Simulation summary

r2SCAN+rVV10 gives Ca-doped, O-deficient tetragonal Hf₀.₂₅Zr₀.₇₅O₂ (P42/nmc) with Ca on 3.12% of cation sites and compensating vacancies on 1.56% of O sites (fully relaxed, single Zr₂₄Hf₇CaO₆₃ SQS) an average Z*_Born(Ca) of 2.54 e, an average Z*_Born(Zr) of 5.40 e, an average Z*_Born(Hf) of 5.30 e and an average Z*_Born(O) of -2.69 e. r2SCAN+rVV10 gives polar orthorhombic ZrO₂ (space group 29) with cation-site Ca at 3.12% and compensating O vacancies on 1.56% of the O sublattice ((001) film, +3% epitaxial strain, one Zr₃₁CaO₆₃ SQS supercell) an average Z*_Born(Ca) of 2.54 e, an average Z*_Born(Zr) of 5.34 e and an average Z*_Born(O) of -2.67 e. r2SCAN+rVV10 predicts that monoclinic (P21/c) Hf0.5Zr0.5O2 with Ca on 3.12% of the cation sites, compensating vacancies on 1.56% of the O sites and uncompensated vacancies on 3.12% of the O sites (stress-free, one quasi-random Zr16Hf15CaO61 cell) has an average Z*_Born(Ca) of 2.81 e, an average Z*_Born(Hf) of 5.20 e, an average Z*_Born(Zr) of 4.96 e and an average Z*_Born(O) of -2.63 e. r2SCAN+rVV10 gives tetragonal (P42/nmc) ZrO2 with Ca on 6.25% of the cation sites and W on 6.25% of the cation sites (stress-free, one quasi-random Zr28Ca2W2O64 cell) an average Z*_Born(Ca) of 2.54 e, an average Z*_Born(Zr) of 5.45 e, an average Z*_Born(W) of 6.65 e and an average Z*_Born(O) of -2.67 e.